Calculated properties

## CaCuGa (Pnma, orthorhombic)
r2SCAN meta-GGA results
Vzz(Ca): 1.18 ×10²¹ V/m²
quadrupole asymmetry parameter for calcium: 0.34
magnitude of the Ca quadrupole coupling constant: 1.16 MHz
highest-frequency Ca NQR line: 0.246 MHz
Vzz(Cu): 2.88 ×10²¹ V/m²
quadrupole asymmetry parameter for copper: 0.47

## CsKWF₆ (P3̄1c, trigonal)
r2SCAN+U results
Vzz(Cs): -0.44 ×10²¹ V/m²
quadrupole asymmetry parameter for cesium: 0.00
magnitude of the Cs quadrupole coupling constant: 0.037 MHz
highest-frequency Cs NQR line: 0.008 MHz
Vzz(K): 1.83 ×10²¹ V/m²
quadrupole asymmetry parameter for potassium: 0.00

## Pd₂Ga₃ (P3̄m1, trigonal)
r2SCAN meta-GGA results
Vzz(Pd): -1.91 ×10²¹ V/m²
quadrupole asymmetry parameter for palladium: 0.00
magnitude of the Pd quadrupole coupling constant: 30.4 MHz
highest-frequency Pd NQR line: 9.13 MHz

## La₈GeBi₃Te₄ (R3̄m, rhombohedral)
r2SCAN+rVV10 results
Vzz(Ge): 0.93 ×10²¹ V/m²
quadrupole asymmetry parameter for germanium: 0.00
magnitude of the Ge quadrupole coupling constant: 4.42 MHz
highest-frequency Ge NQR line: 0.737 MHz
Vzz(Bi): 4.32 ×10²¹ V/m²
quadrupole asymmetry parameter for bismuth: 0.51

## ZrH₂I₂Br₂ (C2/m, monoclinic)
r2SCAN+rVV10 results
Vzz(Br): 7.48 ×10²¹ V/m²
quadrupole asymmetry parameter for bromine: 0.08
magnitude of the Br quadrupole coupling constant: 55.9 MHz
highest-frequency Br NQR line: 28.0 MHz

## FeCo₂CuN (P4/mmm, tetragonal)
r2SCAN meta-GGA results
Vzz(Fe): -9.05 ×10²¹ V/m²
quadrupole asymmetry parameter for iron: 0.00
Vzz(Co): -6.42 ×10²¹ V/m²
quadrupole asymmetry parameter for cobalt: 0.61
magnitude of the Co quadrupole coupling constant: 65.2 MHz
highest-frequency Co NQR line: 13.4 MHz

## Cs₂SrBr₃Cl (Immm, orthorhombic)
r2SCAN+rVV10 results
Vzz(Cs): -2.80 ×10²¹ V/m²
quadrupole asymmetry parameter for cesium: 0.16
magnitude of the Cs quadrupole coupling constant: 0.232 MHz
highest-frequency Cs NQR line: 0.050 MHz
Vzz(Sr): -1.75 ×10²¹ V/m²
quadrupole asymmetry parameter for strontium: 0.45

## ZrP₂S₆ (Fdd2, orthorhombic)
r2SCAN+rVV10 results
Vzz(Zr): -2.94 ×10²¹ V/m²
quadrupole asymmetry parameter for zirconium: 0.90
magnitude of the Zr quadrupole coupling constant: 12.5 MHz
highest-frequency Zr NQR line: 3.36 MHz
Vzz(P): 0.59 ×10²¹ V/m²
quadrupole asymmetry parameter for phosphorus: 0.74

## Fe₂NiPt₄Cu (P4mm, tetragonal)
r2SCAN meta-GGA results
Vzz(Ni): 4.48 ×10²¹ V/m²
quadrupole asymmetry parameter for nickel: 0.00
magnitude of the Ni quadrupole coupling constant: 17.5 MHz
highest-frequency Ni NQR line: 8.77 MHz
Vzz(Cu): -0.67 ×10²¹ V/m²
quadrupole asymmetry parameter for copper: 0.00

## Bi₂ScRhO₆ (P2₁/c, monoclinic)
r2SCAN meta-GGA results
Vzz(Bi): -12.5 ×10²¹ V/m²
quadrupole asymmetry parameter for bismuth: 0.58
magnitude of the Bi quadrupole coupling constant: 127 MHz
highest-frequency Bi NQR line: 20.6 MHz
Vzz(Sc): 0.97 ×10²¹ V/m²
quadrupole asymmetry parameter for scandium: 0.93

## La₂MnAu₃Ge₄ (P4̄m2, tetragonal)
r2SCAN meta-GGA results
Vzz(La): 4.69 ×10²¹ V/m²
quadrupole asymmetry parameter for lanthanum: 0.29
magnitude of the La quadrupole coupling constant: 23.4 MHz
highest-frequency La NQR line: 4.96 MHz
Vzz(Mn): -1.84 ×10²¹ V/m²
quadrupole asymmetry parameter for manganese: 0.00

## Ra₂Cu₂PuSe₅ (C2/m, monoclinic)
r2SCAN+rVV10 results
Vzz(Ra): -12.3 ×10²¹ V/m²
quadrupole asymmetry parameter for radium: 0.40
Vzz(Cu): 2.08 ×10²¹ V/m²
quadrupole asymmetry parameter for copper: 0.25
magnitude of the Cu quadrupole coupling constant: 11.1 MHz
highest-frequency Cu NQR line: 5.60 MHz

## Li3BiS3 (R-3)
r2SCAN meta-GGA results
Vzz(Li): -0.032 ×10²¹ V/m²
quadrupole asymmetry parameter for lithium: 0.71
magnitude of the Li quadrupole coupling constant: 0.031 MHz
highest-frequency Li NQR line: 0.017 MHz
Vzz(Bi): -2.19 ×10²¹ V/m²
quadrupole asymmetry parameter for bismuth: 0.00

## NaAg2GaF6 (P21/c)
r2SCAN meta-GGA results
Vzz(Ga): -0.35 ×10²¹ V/m²
quadrupole asymmetry parameter for gallium: 0.73
magnitude of the Ga quadrupole coupling constant: 1.44 MHz
highest-frequency Ga NQR line: 0.783 MHz

## Li₂PbSiSe₂S₂ (C2, monoclinic)
r2SCAN meta-GGA results
Vzz(Si): 0.47 ×10²¹ V/m²
quadrupole asymmetry parameter for silicon: 0.96
Vzz(Se): 23.5 ×10²¹ V/m²
quadrupole asymmetry parameter for selenium: 0.74
Vzz(S): 10.1 ×10²¹ V/m²
quadrupole asymmetry parameter for sulfur: 0.57

## Cs₃TeO₄Cl (P4̄3m, cubic)
r2SCAN+rVV10 results
Vzz(O): 14.6 ×10²¹ V/m²
quadrupole asymmetry parameter for oxygen: 0.00
magnitude of the O quadrupole coupling constant: 9.06 MHz
highest-frequency O NQR line: 2.72 MHz

## Y₄AlGe₈ (Pmm2, orthorhombic)
r2SCAN meta-GGA results
Vzz(Al): 0.25 ×10²¹ V/m²
quadrupole asymmetry parameter for aluminum: 0.12
magnitude of the Al quadrupole coupling constant: 0.869 MHz
highest-frequency Al NQR line: 0.260 MHz

## PtSe₂ (platinum diselenide) (R3̄m, rhombohedral)
r2SCAN+rVV10 results
Vzz(Se): -8.51 ×10²¹ V/m²
quadrupole asymmetry parameter for selenium: 0.00

## ScZr2ZnO (P4/mmm)
r2SCAN meta-GGA results
Vzz(Sc): -2.89 ×10²¹ V/m²
quadrupole asymmetry parameter for scandium: 0.00
magnitude of the Sc quadrupole coupling constant: 15.4 MHz
highest-frequency Sc NQR line: 3.29 MHz
Vzz(Zr): 4.79 ×10²¹ V/m²
quadrupole asymmetry parameter for zirconium: 0.40

## La₅Ir₂In (I4/mcm, tetragonal)
r2SCAN meta-GGA results
Vzz(In): -6.37 ×10²¹ V/m²
quadrupole asymmetry parameter for indium: 0.00
magnitude of the In quadrupole coupling constant: 119 MHz
highest-frequency In NQR line: 19.8 MHz

## NaCdSe (P1̄, triclinic)
r2SCAN+rVV10 results
Vzz(Na): -0.54 ×10²¹ V/m²
quadrupole asymmetry parameter for sodium: 0.80
magnitude of the Na quadrupole coupling constant: 1.36 MHz
highest-frequency Na NQR line: 0.747 MHz
Vzz(Cd): -13.1 ×10²¹ V/m²
quadrupole asymmetry parameter for cadmium: 0.13

## La₆FeTe₂ (P6̄2m, hexagonal)
r2SCAN+rVV10 results
Vzz(Fe): 1.67 ×10²¹ V/m²
quadrupole asymmetry parameter for iron: 0.76
Vzz(Te): -6.22 ×10²¹ V/m²
quadrupole asymmetry parameter for tellurium: 0.02

## YTiAl₄ (F4̄3m, cubic)
r2SCAN meta-GGA results
Vzz(Y): 0.00 ×10²¹ V/m²
Vzz(Ti): 0.00 ×10²¹ V/m²
Vzz(Al): 0.55 ×10²¹ V/m²
quadrupole asymmetry parameter for aluminum: 0.00
magnitude of the Al quadrupole coupling constant: 1.94 MHz
highest-frequency Al NQR line: 0.581 MHz

## Ca3LaSi8 (P-4m2)
r2SCAN meta-GGA results
Vzz(La): -1.27 ×10²¹ V/m²
quadrupole asymmetry parameter for lanthanum: 0.00
magnitude of the La quadrupole coupling constant: 6.33 MHz
highest-frequency La NQR line: 1.36 MHz